At the r2SCAN+rVV10 level, PuSnBr5 [P21/m, no. 11] shows an electron mass within layers of 9.5 m_e, an electron density of states mass of 9.1 m_e, an effective density of conduction states at 300 K of 6.9e+20 per cm³, a distance to the next conduction band of its spin of 0.00 eV, a distance to the conduction bottom of the other spin of 1.39 eV and a hole mass of 22 m_e. At the r2SCAN+rVV10 level, CsGeH [P21/m, no. 11] shows an electron mass within layers of 0.18 m_e, an electron density of states mass of 0.71 m_e, an effective density of conduction states at 300 K of 1.5e+19 per cm³, a distance to the next conduction band of 0.74 eV, a hole mass of 1.1 m_e and a hole mass within layers of 0.81 m_e. At the r2SCAN+rVV10 level, C8H7KO2S [P21/c, no. 14] shows an electron mass within layers of 22 m_e, an electron density of states mass of 14 m_e, an effective density of conduction states at 300 K of 1.2e+21 per cm³, a distance to the next conduction band of 0.00 eV, a hole mass of 14 m_e and a hole mass within layers of 11 m_e. According to r2SCAN+rVV10, PbO [Aem2] has an electron mass within layers of 0.27 m_e, an electron density of states mass of 0.86 m_e, an effective density of conduction states at 300 K of 2e+19 per cm³, a distance to the next conduction band of 1.11 eV, a hole mass of 1.8 m_e and a hole mass within layers of 2.3 m_e. According to r2SCAN+rVV10, TlIn2UCl8 [P2/m, no. 10] has an electron mass within layers of 6.1 m_e, an electron density of states mass of 4.6 m_e, an effective density of conduction states at 300 K of 2.5e+20 per cm³, a distance to the next conduction band of its spin of 0.01 eV, a distance to the conduction bottom of the other spin of 0.46 eV and a hole mass of 6.0 m_e. According to r2SCAN+rVV10, SnSO4 [P-1, no. 2] has an electron mass within layers of 2.2 m_e, an electron density of states mass of 2.0 m_e, an effective density of conduction states at 300 K of 7.3e+19 per cm³, a distance to the next conduction band of 0.18 eV, a hole mass of 1.0 m_e and a hole mass within layers of 1.5 m_e. At the r2SCAN+rVV10 level, PtSnS4 [P2/m, no. 10] shows an electron mass within layers of 0.57 m_e, an electron density of states mass of 1.5 m_e, an effective density of conduction states at 300 K of 4.5e+19 per cm³, a distance to the next conduction band of 0.65 eV, a hole mass of 0.95 m_e and a hole mass within layers of 2.6 m_e. According to r2SCAN+rVV10, CrAsS4 [C2/m, no. 12] has an electron mass within layers of 1.0 m_e, an electron density of states mass of 2.1 m_e, an effective density of conduction states at 300 K of 7.5e+19 per cm³, a distance to the next conduction band of its spin of 0.18 eV, a hole mass of 1.4 m_e and a hole mass within layers of 1.1 m_e. At the r2SCAN+rVV10 level, Cu2HfSe3 [P21/m] shows an electron mass within layers of 0.42 m_e, an electron density of states mass of 1.6 m_e, an effective density of conduction states at 300 K of 5.2e+19 per cm³, a distance to the next conduction band of 0.11 eV, a hole mass of 0.90 m_e and a hole mass within layers of 0.60 m_e. According to r2SCAN+rVV10, CH5NTeZn [Pbca] has an electron mass within layers of 0.33 m_e, an electron density of states mass of 1.3 m_e, an effective density of conduction states at 300 K of 3.5e+19 per cm³, a distance to the next conduction band of 0.00 eV, a hole mass of 1.5 m_e and a hole mass within layers of 0.99 m_e. According to r2SCAN+rVV10, C9H10NO9Sm [P-1, no. 2] has an electron mass within layers of 28 m_e, an electron density of states mass of 10 m_e, an effective density of conduction states at 300 K of 8.4e+20 per cm³, a distance to the next conduction band of 0.00 eV, a hole density of states mass of 19 m_e and an effective density of valence states at 300 K of 2.1e+21 per cm³. At the r2SCAN+rVV10 level, C12H12ClCuN4O4S4 [P-1, no. 2] shows an electron mass within layers of 8.2 m_e, an electron density of states mass of 6.3 m_e, an effective density of conduction states at 300 K of 3.9e+20 per cm³, a distance to the next conduction band of 0.00 eV, a hole mass of 8.1 m_e and a hole mass within layers of 5.4 m_e. According to r2SCAN+rVV10, UGeI6 [C2/m] has an electron mass within layers of 12 m_e, an electron density of states mass of 16 m_e, an effective density of conduction states at 300 K of 1.6e+21 per cm³, a distance to the next conduction band of its spin of 0.00 eV, a hole mass of 4.1 m_e and a hole mass within layers of 3.2 m_e. According to r2SCAN+rVV10, GaTe [C2/m] has an electron mass within layers of 0.31 m_e, an electron density of states mass of 0.97 m_e, an effective density of conduction states at 300 K of 2.4e+19 per cm³, a distance to the next conduction band of 0.85 eV, a hole mass of 0.41 m_e and a hole mass within layers of 0.42 m_e. In experiments on GaTe (monoclinic, C2/m), the hole mass is 1.34 m_e. At the r2SCAN+rVV10 level, RbSnH [P21/m, no. 11] shows an electron mass within layers of 0.15 m_e, an electron density of states mass of 0.57 m_e, an effective density of conduction states at 300 K of 1.1e+19 per cm³, a distance to the next conduction band of 1.07 eV, a hole mass of 1.0 m_e and a hole mass within layers of 2.4 m_e. At the r2SCAN+rVV10 level, C12H8MnN8 [P21, no. 4] shows an electron mass within layers of 21 m_e, an electron density of states mass of 15 m_e, an effective density of conduction states at 300 K of 1.4e+21 per cm³, a distance to the next conduction band of its spin of 0.01 eV, a hole density of states mass of 22 m_e and an effective density of valence states at 300 K of 2.6e+21 per cm³.